Computed values

ωB97M-V/SMD//B3LYP-D4 run on second intermediate in the aqueous cleavage of the Si-N bond of Si(NH2)3-NHSi(CH3)3 (a cluster model of SiCN) by water, 3 further explicit waters, in pure water, associative path; at this point: adduct finished: Si-N Wiberg bond order (bond to the leaving group) = 0.44, intrinsic atomic orbital charge on the central Si = 1.73 e, intrinsic atomic orbital charge on the leaving N = -0.92 e, Si-O Wiberg bond order (new bond) = 0.74
HSE06 on r2SCAN+rVV10 geometries run on polar orthorhombic (Pca21) HfO2 with Pb on 6.25% of the cation sites and compensating vacancies on 3.12% of the O sites, relaxed lattice parameters and positions (zero stress), one Hf30Pb2O62 SQS, no configurational averaging (remark: not checked against measurements) finished: calculated band gap (counting any defect levels) = 4.05 eV
HISS run on fluorine incorporated in place of oxygen in an amorphous oxide of In, Ga and Zn in the atomic ratio 1:2:1, where the host O had bonds of 1.86 Å to Ga and 2.06 and 2.16 Å to In, Fermi level at the bottom of the conduction band, with respect to 1/2 F2 and 1/2 O2 (remark: a learned potential made the glass; not checked against measurements; one site in one model; may include the glass's own relaxation) finished: formation energy (charge +1) = -0.14 eV
transition-state theory on optB88-vdW//r2SCAN+rVV10 run on bare Mo(110), tetrakis(dimethylamido)molybdenum adsorbed on a full inhibitor layer of bis(dimethylamino)dimethylsilane (bound by SiMe2(NMe2)2 → SiC6H17N2* + ½ H2; 2.0 per nm²), 1.54 nm² cell, gas at 10 Pa (remark: not checked against measurements; its electronic state is in doubt; with estimated vibrations) finished: log10 of the equilibrium fractional coverage by the intact molecule, ignoring reactions (250 °C) = -8.7
CCSD(T)//ωB97X-D3(BJ) run on dissociative electron ionisation of an isolated CH2FCl molecule giving neutral CH2F, Cl⁺ and 2 outgoing electrons finished: thermochemical threshold energy at 0 K = 16.47 eV
transition-state theory on optB88-vdW//r2SCAN+rVV10 (no better than guessing on published processes) run on bare platinum(111) versus amorphous SiO2, OH coverage 4.1 nm⁻², initial uptake of dicarbonyl(methylcyclopentadienyl)(nitrosyl)molybdenum with no inhibitor, under 10 Pa of precursor (remark: r2SCAN+rVV10 missed its lab check on sticking probabilities; first steps on ideal surfaces, not a film's selectivity; one patch of a glass that a learned potential made; the limits are for a further step that takes 1 s or no time; the slab has a lower form; this approach missed its lab check on selectivity; uptake on Pt(111) may be too high) finished: lower limit of log10 of the uptake rate on Pt(111) over that on SiO2 (150 °C) = 0.0, upper limit of log10 of the uptake rate on Pt(111) over that on SiO2 (150 °C) = 11.1
DFT-r2SCAN run on amorphous Ga2O3, Ga atom (bonded to 4 O; 3.93 Å from the defect) at an O vacancy holding one H (charge -1; as H on metal; the missing O was bonded to 4 Ga; nearest metals Ga at 1.9 Å, Ga at 2.1 Å, Ga at 2.2 Å, Ga at 2.3 Å and Ga at 3.2 Å) (remark: not checked against measurements; a learned potential made the glass; metals trap two of the electrons, and in HSE06 such forms are almost never as stable as charge +1; without the cell's charged background, about 0.2 eV higher per unit of positive charge; with the core hole its sign may differ) finished: initial-state Ga 1s binding-energy shift (relative to its element's mean in the defect-free film) = -0.29 eV, initial-state Ga 1s binding-energy shift (relative to the same atom without the defect) = 0.15 eV
scalar-relativistic CCSD(T) run on free pair of neutral sodium and rhodium atoms, lowest-energy electronic solution found, vs. two non-interacting atoms (remark: not checked against measurements) finished: interaction energy (0.7 Å apart) = 319.9 eV, interaction energy (0.8 Å apart) = 199.7 eV, interaction energy (0.9 Å apart) = 127.5 eV, interaction energy (1 Å apart) = 81.18 eV, interaction energy (1.1 Å apart) = 51.13 eV, interaction energy (1.2 Å apart) = 31.96 eV
r2SCAN+rVV10 run on bare W(110), C atom (in CH3In; bonded to 3 H and In) of reacted InMe3 (split into CH3In (on W) and 2 × CH3 (on W)), coverage 0.88 per nm² (remark: other products may be lower) finished: bond length C-H = 1.09 Å, bond length C-In = 2.15 Å, height above the adsorbate-free surface's top heavy atom = 4.4 Å
r2SCAN on r2SCAN+rVV10 geometries run on H-covered Si(100)-p(2×1) with all dimers doubly occupied (one H per dimer Si), C atom (in C4H12NSi; bonded to 3 H and C; one of 2 alike) of the adsorbed product of the step Si-H* + SiH2(NEt2)2 → Si-SiH2(NEt2)* + HNEt2, surface coverage 0.85 nm⁻² (remark: the product may have lower forms) finished: Bader charge of C (ground state) = -0.01 e, Bader charge of C (with the core hole, counting its charge) = -1.13 e, adsorbate's gain of Bader electrons with the core hole (which overstates the charge transfer) = 0.27
HSE06 ΔSCF on r2SCAN+rVV10 geometries run on gaseous bis(tert-butyl)tellurium (Te(tBu)2), C atom (bonded to 3 H and C; one of 6 alike), isolated-molecule calculation (remark: its lab check passed, but lacked some of these elements) finished: core-level C 1s binding energy (from the vacuum level, calibrated to one measured line) = 290.33 eV, core-level C 1s binding-energy shift (relative to C bonded to 4 H in gaseous CH4) = -0.51 eV
TASK on r2SCAN+rVV10 geometries run on capacitor at V = 0 (film: wurtzite AlN (0001), both electrodes: TiC (111) with Ti termination), thickness 8 cation planes, B1-TiC strained in plane to the ferroelectric, atomically sharp interfaces, monodomain (remark: not checked against measurements) finished: out-of-plane electric field in the film (negative if it opposes the polarization) = 5.6 MV/cm
optB88-vdW run on Ru finished: change in relaxed volume from rev-vdW-DF2's = 1.6 %
HSE06 (partly with r2SCAN force constants) + T-matrix and Boltzmann transport run on zinc-blende GeSi (F-43m), Ga on Ge's site, ordered model, charge -1, no free-carrier scattering (remark: the same calculation in r2SCAN missed its lab check on dopants that give free carriers; the real, disordered material conducts heat much less well) finished: lattice thermal conductivity at 300 K (1e17 defects/cm³) = 133 W/(m K), lattice thermal conductivity at 300 K (1e18 defects/cm³) = 133 W/(m K), lattice thermal conductivity at 300 K (1e19 defects/cm³) = 131 W/(m K), lattice thermal conductivity at 300 K (1e20 defects/cm³) = 117 W/(m K), lattice thermal conductivity at 300 K (1e21 defects/cm³) = 74.5 W/(m K)
ωB97X-D3(BJ) run on gaseous Rh(hfac)(cod)⁻, doublet, anion of: (1,5-cyclooctadiene)(hexafluoroacetylacetonato)rhodium finished: zero-point energy = 6.801 eV
LAK on r2SCAN geometries run on amorphous phase of InGaZnO4 (270 K/ps quench), Ga atom (bonded to 5 O; 3.66 Å from the defect) at an O vacancy (charge 0; the missing O was bonded to 1 In and 3 Zn; nearest metals In at 1.4 Å, Zn at 1.7 Å, Zn at 2.1 Å, Zn at 2.4 Å and Ga at 3.7 Å) (remark: such values missed their lab check; a learned potential made the glass; the sign means little, as η is near 1) finished: quadrupole coupling C_Q of ⁷¹Ga = 15.3 MHz